DFT results

3C-SiC in F4̄3m, B incorporated on the Si sublattice, charge state -1, free-carrier scattering neglected | PBEsol (partly with r2SCAN force constants) + T-matrix and Boltzmann transport (remark: the same calculation in r2SCAN missed its lab check on dopants that give free carriers; the defect's scattering is probably a little low) | defect density threshold for 10% suppression of κph at T = 300 K 4.2e+19 per cm³ | defect density threshold for 50% suppression of κph at T = 300 K 8.3e+20 per cm³
cubic BAs in F-43m, Ge on As's site, charge -1, no free-carrier scattering | PBEsol (partly with r2SCAN force constants) + T-matrix and Boltzmann transport (remark: the same calculation in r2SCAN missed its lab check on dopants that give free carriers; the change in the bonds probably reaches beyond the atoms calculated) | defect density threshold for 10% suppression of κph at T = 300 K 1.5e+19 per cm³ | defect density threshold for 50% suppression of κph at T = 300 K 1.8e+20 per cm³
diamond cubic Si in Fd3̄m, substitutional Nb dopant, charge state -1, 2 unpaired electrons, free-carrier scattering neglected | PBEsol (partly with r2SCAN force constants) + T-matrix and Boltzmann transport (remark: the same calculation in r2SCAN missed its lab check on dopants that give free carriers; leaves out scattering by the defect's spin or reorientation; from a small supercell, whose images affect the defect strongly) | defect density threshold for 10% suppression of κph at T = 300 K 2.7e+18 per cm³ | defect density threshold for 50% suppression of κph at T = 300 K 6.1e+19 per cm³
diamond-cubic Ge, substitutional In dopant, charge state -1, free-carrier scattering neglected | HSE06 (partly with r2SCAN force constants) + T-matrix and Boltzmann transport (remark: the same calculation in r2SCAN missed its lab check on dopants that give free carriers) | defect density threshold for 10% suppression of κph at T = 300 K 1.7e+19 per cm³ | defect density threshold for 50% suppression of κph at T = 300 K 4.7e+20 per cm³